Computed values

crystal & case & method & remark & result \\
\hline
bare W(110) & tris(cyclopentadienyl)lanthanum adsorbed on a full inhibitor layer of aniline (bound by aniline → C6H6N* + ½ H2; 2.7 per nm²), 1.48 nm² cell & transition-state theory on optB88-vdW//r²SCAN+rVV10 & not checked against measurements; with estimated vibrations & molecular desorption activation energy from the local Arrhenius slope at 250 °C 1.50 eV; log10 of the molecular desorption rate constant in s⁻¹ at 150 °C 1.8; log10 of the molecular desorption rate constant in s⁻¹ at 250 °C 5.2; log10 of the molecular desorption rate constant in s⁻¹ at 350 °C 7.5 \\
a-HfO$_{2}$ with a surface OH coverage of 6.7 per nm² & reaction [CHO2]* + Hf(NMe2)4 → NMe2* + [CHO2]Hf(NMe2)3* (Hf(NMe2)4 = tetrakis(dimethylamido)hafnium) at a full inhibitor layer of HCOOH (bound by HCOOH + OH* → CHO2* + H2O; 6.7 per nm²), less one molecule per cell,, 1.19 nm² cell, gas at 10 Pa & transition-state theory on optB88-vdW//r²SCAN+rVV10 & not checked against measurements; from a constrained structure, not a true saddle; one patch of a glass that a learned potential made; the product can fall back, so it assumes a further step that takes 1 s; with estimated vibrations & common logarithm of the net per-site reaction rate in s⁻¹ at 250 °C, competition from other reactions ignored -4.2; common logarithm of the net per-site reaction rate in s⁻¹ at 350 °C, competition from other reactions ignored -6.9 \\
a-SiO$_{2}$ with a surface OH coverage of 4.1 per nm² & H2O adsorbed on a full inhibitor layer of trimethoxy(phenyl)silane (bound by SiPh(OMe)3 + H* → SiC8H11O2* + CH4O; 2.1 per nm²), 1.45 nm² cell & transition-state theory on r²SCAN+rVV10 & this method missed its lab check on layers' densities and losses; one patch of a glass that a learned potential made; the slab has a lower form & molecular desorption activation energy from the local Arrhenius slope at 250 °C 0.65 eV; log10(A$_{des}$ / s⁻¹) for molecular desorption at 250 °C 16.5; log10 of the molecular desorption rate constant in s⁻¹ at 150 °C 8.8; log10 of the molecular desorption rate constant in s⁻¹ at 250 °C 10.3; log10 of the molecular desorption rate constant in s⁻¹ at 350 °C 11.3; log10 of the molecular desorption rate constant in s⁻¹ at 450 °C 12.0 \\
a-Al$_{2}$O$_{3}$ with a surface OH coverage of 7.2 per nm² & reaction [C6H5N]H* + MoO2(acac)2 → [C6H5N]MoO2(acac)* + Hacac (MoO2(acac)2 = bis(acetylacetonato)dioxomolybdenum) at a full inhibitor layer of aniline (bound by aniline + OH* → C6H6N* + H2O; 4.5 per nm²), 1.11 nm² cell & HSE06-D3(BJ)//r²SCAN+rVV10 & not checked against measurements; crowded by its periodic images; from a constrained structure, not a true saddle; one patch of a glass that a learned potential made; the slab has a lower form & activation energy E$_{a}$ referenced to the adsorbed state 4.80 eV \\
clean (111) facet of Cu & bis(diethylamino)silane adsorbed on a full inhibitor layer of aniline (bound by aniline → C6H6N* + ½ H2; 5.4 per nm²), 1.48 nm² cell & rev-vdW-DF2//r²SCAN+rVV10 & not checked against measurements & adsorption energy for molecular (undissociated) adsorption, negative if favourable -0.50 eV \\
a-Si$_{2}$N$_{2}$O with mixed termination (1.7 NH$_{2}$ + 3.4 OH + 3.4 NH per nm²) & bis(cyclopentadienyl)ruthenium adsorbed, 1.18 nm² cell & r²SCAN+rVV10 & one patch of a glass that a learned potential made; the slab has a lower form & difference in cell dipole moment, after minus before adsorption (positive if its positive end points outward) 0.28 e Å; adsorption-energy ZPE correction 0.04 eV; entropy change upon adsorption within the harmonic approximation, T = 250 °C, p = 1 bar -164 J/(mol K) \\
clean TiN(100) surface & reaction Ru(EtCp)2 → C14H17Ru* + H* (by C-H scission, on the surface's metal atoms; Ru(EtCp)2 = bis(ethylcyclopentadienyl)ruthenium) at a full inhibitor layer of butylsilane (bound by SiH3(nBu) → SiC4H11* + ½ H2; 5.6 per nm²), 1.78 nm² cell, gas at 10 Pa & transition-state theory on r²SCAN+rVV10 & not checked against measurements; a structure isn't fully relaxed; from a constrained structure, not a true saddle; the final products' energy is unknown; the inhibitors move aside, over an unknown barrier; with estimated vibrations & common logarithm of the net per-site reaction rate in s⁻¹ at 150 °C, competition from other reactions ignored -73.5; common logarithm of the net per-site reaction rate in s⁻¹ at 250 °C, competition from other reactions ignored -59.6; common logarithm of the net per-site reaction rate in s⁻¹ at 350 °C, competition from other reactions ignored -50.2 \\
clean (10-10) facet of Ru & reaction MoCl5 → MoCl4* + Cl* at a full inhibitor layer of (dimethylamino)trimethylsilane (bound by SiMe3(NMe2) → SiC5H14N* + ½ H2; 2.2 per nm²), 0.92 nm² cell, gas at 10 Pa & transition-state theory on r²SCAN+rVV10 & not checked against measurements; r2SCAN+rVV10's magnetism here may be an artefact; with estimated vibrations & Arrhenius activation energy of the reaction from the adsorbed state at 400 °C 0.43 eV; log10 of the forward prefactor in s⁻¹ at 400 °C, with the adsorbed state as the initial state 13.2; base-10 logarithm of the unimolecular rate constant from the adsorbed state in s⁻¹ at 400 °C 10.0; base-10 logarithm of the reverse rate coefficient in s⁻¹ at 400 °C 12.6; log10 of the forward rate per site in s⁻¹ at 400 °C, ignoring the reverse reaction 4.1 \\
clean (110) facet of Mo & reaction Si(OH)(OtBu)3 → Si(OH)(OtBu)2* + OtBu* (Si(OH)(OtBu)3 = tris(tert-butoxy)(hydroxy)silane) at a full inhibitor layer of (dimethylamino)trimethylsilane (bound by SiMe3(NMe2) → SiC5H14N* + ½ H2; 2.0 per nm²), 1.54 nm² cell, gas at 10 Pa & transition-state theory on optB88-vdW//r²SCAN+rVV10 & not checked against measurements; a higher saddle may lie on the way; a product has no bond to the surface, and might desorb; from a constrained structure, not a true saddle; other bonds change too; the inhibitors move aside, over an unknown barrier; the product can fall back, so it assumes a further step that takes 1 s; with estimated vibrations & common logarithm of the net per-site reaction rate in s⁻¹ at 150 °C, competition from other reactions ignored -36.5; common logarithm of the net per-site reaction rate in s⁻¹ at 250 °C, competition from other reactions ignored -32.7; common logarithm of the net per-site reaction rate in s⁻¹ at 350 °C, competition from other reactions ignored -30.1 \\
bare TaN(100), cubic phase, distorted & pentakis(dimethylamido)tantalum adsorbed on a full inhibitor layer of acetic acid (bound by AcOH → C2H3O2* + ½ H2; 5.2 per nm²), less one molecule per cell,, 1.54 nm² cell & transition-state theory on optB88-vdW//r²SCAN+rVV10 & not checked against measurements; its electronic state is in doubt; the ideal slab's distortion is peculiar to this cell; with estimated vibrations & molecular desorption activation energy from the local Arrhenius slope at 250 °C 1.25 eV; log10 of the molecular desorption rate constant in s⁻¹ at 150 °C 4.7; log10 of the molecular desorption rate constant in s⁻¹ at 250 °C 7.6; log10 of the molecular desorption rate constant in s⁻¹ at 350 °C 9.5 \\
clean NiAl(110) surface & reaction Ru(EtCp)2 → C14H17Ru* + H* (by C-H scission; Ru(EtCp)2 = bis(ethylcyclopentadienyl)ruthenium) at a full inhibitor layer of aniline (bound by aniline → C6H6N* + ½ H2; 4.3 per nm²), less one molecule per cell,, 0.92 nm² cell & optB88-vdW//r²SCAN+rVV10 & not checked against measurements; crowded by its periodic images & activation energy E$_{a}$ referenced to the adsorbed state 2.01 eV \\
amorphous MoO$_{3}$ with an OH density of 4.1 nm⁻², as a model of native Mo oxide & reaction O-H* + MoCl5 → O-MoCl4* + HCl at a full inhibitor layer of bis(dimethylamino)dimethylsilane (bound by SiMe2(NMe2)2 + H* → SiC4H12N* + C2H7N; 2.0 per nm²), 1.46 nm² cell, gas at 10 Pa & transition-state theory on r²SCAN+rVV10 & not checked against measurements; a structure isn't fully relaxed; from a constrained structure, not a true saddle; its electronic state is in doubt; one patch of a glass that a learned potential made; with estimated vibrations & common logarithm of the net per-site reaction rate in s⁻¹ at 250 °C, competition from other reactions ignored 1.3; common logarithm of the net per-site reaction rate in s⁻¹ at 400 °C, competition from other reactions ignored 0.9; common logarithm of the net per-site reaction rate in s⁻¹ at 550 °C, competition from other reactions ignored 0.7 \\
OH- and H-passivated Si(100)-(2×1) with one of each on every dimer and the OH groups lined up on a single side of the row & tricarbonyl(trimethylenemethane)ruthenium adsorbed on a full inhibitor layer of (dimethylamino)trimethylsilane (bound by SiMe3(NMe2) + H* → SiC3H9* + C2H7N; 3.4 per nm²), less one molecule per cell,, 1.18 nm² cell & r²SCAN+rVV10 & not checked against measurements & adsorption energy for molecular (undissociated) adsorption, negative if favourable -0.75 eV \\